Calculated properties

* ordered LiMg$_{0.5}$Zn$_{0.5}$Ti$_{6}$N$_{8}$ (P4/mmm, No. 123): DFT (r2SCAN) cell volume per atom 9.3 Å3/atom
* Pb$_{7}$Bi$_{4}$Te$_{11}$Se$_{2}$ (P-1, No. 2), temperature: 600, bands: hse06, carriers: electrons, doping: 19: phonons at Γ and the response to a field (r2SCAN+rVV10) static relative permittivity supplied to AMSET 129.4, polar phonon effective energy ħω_eff 15 meV
* strontium titanium palladium antimonide (SrTiPd$_{2}$Sb$_{2}$) (I-42d, No. 122), (001)-oriented surface: DFT (r2SCAN) (remark: may be polar) specific surface energy 0.96 J m⁻²
* CdInAsTe (R3m, No. 160): DFT (r2SCAN) net spin moment 0.00 μB per atom